| Crystal | Space group | Functional | Result |
|---|---|---|---|
| Ca6Mg2N | Fm-3m, No. 225 | r2SCAN meta-GGA | bare conduction-electron plasma energy Ep 3.52 eV; energy of the lowest-lying plasmon 9.70 eV; LSPR quality factor −ε′/ε″ (λ = 633 nm) 0.79; solar absorptance of an opaque sample 43 %; daylight transmission at 10 nm thickness 49 %; mean imaginary dielectric constant ε₂ due to interband transitions at wavelengths of 800 to 2500 nm 15 |
| Ba2AuSn | P4/mmm, No. 123 | r2SCAN meta-GGA | bare conduction-electron plasma energy Ep 4.01 eV; lowest bare plasma energy over all polarisations 2.42 eV; energy of the lowest-lying plasmon 9.45 eV; LSPR quality factor −ε′/ε″ (λ = 633 nm) 0.12; solar absorptance of an opaque sample 45 %; daylight transmission at 10 nm thickness 33 % |
| Ni3Rh2 | Immm, No. 71 | r2SCAN meta-GGA | bare conduction-electron plasma energy Ep 6.15 eV; lowest bare plasma energy over all polarisations 5.07 eV; LSPR quality factor −ε′/ε″ (λ = 633 nm) 0.57; solar absorptance of an opaque sample 26 %; daylight transmission at 10 nm thickness 14 %; hyperbolic bandwidth 0.00 eV |
| Co2IrSi | F-43m, No. 216 | r2SCAN meta-GGA | bare conduction-electron plasma energy Ep 5.23 eV; energy of the lowest-lying plasmon 20.99 eV; solar absorptance of an opaque sample 48 %; daylight transmission at 10 nm thickness 19 %; mean imaginary dielectric constant ε₂ due to interband transitions at wavelengths of 800 to 2500 nm 13 |
| rock-salt HoTe | Fm-3m | r²SCAN+rVV10 | bare conduction-electron plasma energy Ep 6.11 eV; energy of the lowest-lying plasmon 14.13 eV; LSPR quality factor −ε′/ε″ (λ = 633 nm) 0.80; solar absorptance of an opaque sample 40 %; daylight transmission at 10 nm thickness 72 %; mean imaginary dielectric constant ε₂ due to interband transitions at wavelengths of 800 to 2500 nm 2.3 |
| ScMg2Ge | P4/mmm, No. 123 | r2SCAN meta-GGA | bare conduction-electron plasma energy Ep 4.82 eV; lowest bare plasma energy over all polarisations 4.32 eV; energy of the lowest-lying plasmon 14.06 eV; solar absorptance of an opaque sample 45 %; daylight transmission at 10 nm thickness 22 %; hyperbolic bandwidth 0.00 eV |
| PdCuSb2 | P-3m1, No. 164 | r2SCAN meta-GGA | bare conduction-electron plasma energy Ep 6.68 eV; lowest bare plasma energy over all polarisations 6.07 eV; energy of the lowest-lying plasmon 15.28 eV; LSPR quality factor −ε′/ε″ (λ = 633 nm) 1.1; solar absorptance of an opaque sample 24 %; daylight transmission at 10 nm thickness 23 % |
| TiPd5Au4 | C2/m, No. 12 | r2SCAN meta-GGA | bare conduction-electron plasma energy Ep 3.71 eV; lowest bare plasma energy over all polarisations 3.19 eV; LSPR quality factor −ε′/ε″ (λ = 633 nm) 0.58; solar absorptance of an opaque sample 33 %; daylight transmission at 10 nm thickness 21 %; hyperbolic bandwidth 0.00 eV |
| Sc5RuCu4 | P4/mmm, No. 123 | r2SCAN meta-GGA | bare conduction-electron plasma energy Ep 5.00 eV; energy of the lowest-lying plasmon 12.84 eV; LSPR quality factor −ε′/ε″ (λ = 633 nm) 0.10; solar absorptance of an opaque sample 42 %; daylight transmission at 10 nm thickness 40 %; hyperbolic bandwidth 0.00 eV |
| Pd8In2Sn | Immm, No. 71 | r2SCAN meta-GGA | bare conduction-electron plasma energy Ep 5.53 eV; lowest bare plasma energy over all polarisations 5.17 eV; LSPR quality factor −ε′/ε″ (λ = 633 nm) 0.37; solar absorptance of an opaque sample 35 %; daylight transmission at 10 nm thickness 26 %; hyperbolic bandwidth 0.00 eV |
| LaScAu | P4/nmm, No. 129 | r2SCAN meta-GGA | bare conduction-electron plasma energy Ep 3.62 eV; lowest bare plasma energy over all polarisations 3.07 eV; energy of the lowest-lying plasmon 5.56 eV; LSPR quality factor −ε′/ε″ (λ = 633 nm) 0.03; solar absorptance of an opaque sample 44 %; daylight transmission at 10 nm thickness 24 % |
| Hg2USe2 | C2/m, No. 12 | r²SCAN+rVV10 | bare conduction-electron plasma energy Ep 2.35 eV; lowest bare plasma energy over all polarisations 1.52 eV; energy of the lowest-lying plasmon 12.84 eV; solar absorptance of an opaque sample 66 %; daylight transmission at 10 nm thickness 41 %; hyperbolic bandwidth 0.02 eV |
| La2Sc2CBi2 | I4/mmm, No. 139 | r²SCAN+rVV10 | bare conduction-electron plasma energy Ep 2.52 eV; lowest bare plasma energy over all polarisations 2.27 eV; energy of the lowest-lying plasmon 13.77 eV; solar absorptance of an opaque sample 59 %; daylight transmission at 10 nm thickness 38 %; hyperbolic bandwidth 0.00 eV |
| ZrNbAl | I4/mmm | r2SCAN meta-GGA | bare conduction-electron plasma energy Ep 4.53 eV; lowest bare plasma energy over all polarisations 4.33 eV; energy of the lowest-lying plasmon 16.80 eV; solar absorptance of an opaque sample 42 %; daylight transmission at 10 nm thickness 25 %; hyperbolic bandwidth 0.00 eV |
| PdCuAu2 | P4/mmm | r2SCAN meta-GGA | bare conduction-electron plasma energy Ep 6.76 eV; lowest bare plasma energy over all polarisations 6.63 eV; LSPR quality factor −ε′/ε″ (λ = 633 nm) 0.70; solar absorptance of an opaque sample 30 %; daylight transmission at 10 nm thickness 32 %; hyperbolic bandwidth 0.00 eV |
| MgTiCo4 | F-43m, No. 216 | r2SCAN meta-GGA | bare conduction-electron plasma energy Ep 4.12 eV; energy of the lowest-lying plasmon 12.26 eV; LSPR quality factor −ε′/ε″ (λ = 633 nm) 0.30; solar absorptance of an opaque sample 35 %; daylight transmission at 10 nm thickness 21 %; mean imaginary dielectric constant ε₂ due to interband transitions at wavelengths of 800 to 2500 nm 57 |
| RhPtCuIn | F-43m | r2SCAN meta-GGA | bare conduction-electron plasma energy Ep 5.14 eV; energy of the lowest-lying plasmon 16.31 eV; LSPR quality factor −ε′/ε″ (λ = 633 nm) 0.19; solar absorptance of an opaque sample 42 %; daylight transmission at 10 nm thickness 26 %; mean imaginary dielectric constant ε₂ due to interband transitions at wavelengths of 800 to 2500 nm 25 |
| Ca3PdAg8 | R3m, No. 160 | r2SCAN meta-GGA | bare conduction-electron plasma energy Ep 4.67 eV; lowest bare plasma energy over all polarisations 4.59 eV; energy of the lowest-lying plasmon 7.69 eV; LSPR quality factor −ε′/ε″ (λ = 633 nm) 1.5; solar absorptance of an opaque sample 25 %; daylight transmission at 10 nm thickness 47 % |
| TaRh6Be5 | Immm, No. 71 | r2SCAN meta-GGA | bare conduction-electron plasma energy Ep 4.41 eV; lowest bare plasma energy over all polarisations 3.64 eV; energy of the lowest-lying plasmon 15.72 eV; solar absorptance of an opaque sample 44 %; daylight transmission at 10 nm thickness 25 %; hyperbolic bandwidth 0.00 eV |
| V4AuGeN2 | P-6m2, No. 187 | r2SCAN meta-GGA | bare conduction-electron plasma energy Ep 2.82 eV; lowest bare plasma energy over all polarisations 1.86 eV; energy of the lowest-lying plasmon 15.18 eV; LSPR quality factor −ε′/ε″ (λ = 633 nm) 0.15; solar absorptance of an opaque sample 39 %; daylight transmission at 10 nm thickness 22 % |
| Hf2ZrSb | Cmcm, No. 63 | r2SCAN meta-GGA | bare conduction-electron plasma energy Ep 3.57 eV; lowest bare plasma energy over all polarisations 2.39 eV; energy of the lowest-lying plasmon 17.19 eV; LSPR quality factor −ε′/ε″ (λ = 633 nm) 0.06; solar absorptance of an opaque sample 46 %; daylight transmission at 10 nm thickness 31 % |
| Mg2PdCuGa4 | Amm2 | r2SCAN meta-GGA | bare conduction-electron plasma energy Ep 5.85 eV; lowest bare plasma energy over all polarisations 4.99 eV; energy of the lowest-lying plasmon 14.35 eV; LSPR quality factor −ε′/ε″ (λ = 633 nm) 0.33; solar absorptance of an opaque sample 31 %; daylight transmission at 10 nm thickness 18 % |
| V4SiC2 | Cmcm, No. 63 | r2SCAN meta-GGA | bare conduction-electron plasma energy Ep 2.62 eV; lowest bare plasma energy over all polarisations 2.52 eV; energy of the lowest-lying plasmon 22.71 eV; LSPR quality factor −ε′/ε″ (λ = 633 nm) 0.04; solar absorptance of an opaque sample 42 %; daylight transmission at 10 nm thickness 24 % |
| MgIn4Sn3 | Immm | r2SCAN meta-GGA | bare conduction-electron plasma energy Ep 7.63 eV; lowest bare plasma energy over all polarisations 6.28 eV; energy of the lowest-lying plasmon 11.91 eV; LSPR quality factor −ε′/ε″ (λ = 633 nm) 1.7; solar absorptance of an opaque sample 14 %; daylight transmission at 10 nm thickness 14 % |